First-principles data

We ran DFT-PBEsol on interstitial Fe in monoclinic HfO2 in P21/c (charge +2, 2 unpaired electrons) and found that its nearest-neighbor Fe–O distance (4 O atoms) is 1.88 Å and its nearest-neighbor Fe–Hf distance (2 Hf atoms) is 2.50 Å.